formula	space group	method	result
C₁₁H₁₆N₂O₅S	P-1	r2SCAN+rVV10 shifted to the HSE06 gap	principal refractive index at 589 nm (axis close to the bc-plane normal) 1.56; principal refractive index at 589 nm (27° from b) 1.90; n(589 nm) at 7° from c 1.92
F₇MoRb₃	Cm	r2SCAN+U shifted to the HSE06 gap	refractive index at 589 nm for light polarized at 18° to a 1.51; n(589 nm) at 62° from c 1.54; refractive index nb at 589 nm 1.54
C₁₂H₁₃NO₃S	P2₁	r2SCAN+rVV10 shifted to the HSE06 gap	refractive index at 589 nm for light polarized at 22° to a 1.71; refractive index nb at 589 nm 1.74; n(589 nm) at 18° from c 1.79
Nd₄O₇Se₃Si₂	I4₁/amd	r2SCAN shifted to the HSE06 gap	ordinary refractive index at 589 nm 2.38; index of refraction for c-polarized light (589 nm) 2.37
AsCsS₂	C2/c	r2SCAN+rVV10 shifted to the HSE06 gap	refractive index nb at 589 nm 1.99; refractive index at 589 nm for light polarized at 8° to a 2.27; principal refractive index at 589 nm (axis nearly normal to the ab plane) 3.06
La₂O₆RhSr	P2₁/c	r2SCAN shifted to the HSE06 gap	n(589 nm) at 19° from c 2.35; refractive index at 589 nm for light polarized at 53° to a 2.11; refractive index nb at 589 nm 2.66
C₂H₅ClCuO₄	P2₁/c	r2SCAN+rVV10 shifted to the HSE06 gap	n(589 nm) at 34° from c 1.58; refractive index nb at 589 nm 1.66; refractive index at 589 nm for light polarized at 14° to a 1.76
Br₆CdHgNa₂	R3	r2SCAN+rVV10 shifted to the HSE06 gap	ordinary refractive index at 589 nm 2.13; index of refraction for c-polarized light (589 nm) 2.14
CsLiMgPo₂	I-4m2	r2SCAN+rVV10 shifted to the HSE06 gap	ordinary refractive index at 589 nm 2.61; index of refraction for c-polarized light (589 nm) 2.63
O₇SbSc₃	C222₁	r2SCAN shifted to the HSE06 gap	refractive index for 589 nm light polarised parallel to the a-axis 2.03; refractive index nb at 589 nm 2.04; index of refraction for c-polarized light (589 nm) 2.02
Cd2MnNpO6	R-3	r2SCAN+U shifted to the HSE06 gap	ordinary refractive index at 589 nm 3.13; index of refraction for c-polarized light (589 nm) 3.86
Ca3PbCl8	R-3m	r2SCAN+rVV10 shifted to the HSE06 gap	ordinary refractive index at 589 nm 1.84; index of refraction for c-polarized light (589 nm) 1.77